DFT results

We ran r2SCAN+rVV10 on a surface Co atom (bonded to 9 Co, and to N and 3 Si of the adsorbate; level with the adsorbate-free surface's top heavy atom) beside reacted trisilylamine (split into H8NSi3 (on Co) and H (on Co)) on adsorbate-free Co(0001) (surface coverage 1.19 nm⁻²) (remark: other products may be lower) and found that its shortest bond length Co-Co is 2.38 Å, its longest bond length Co-Co is 2.53 Å, its bond length Co-N (to the adsorbate) is 2.23 Å, its shortest bond length Co-Si (to the adsorbate) is 2.51 Å and its longest bond length Co-Si (to the adsorbate) is 2.66 Å.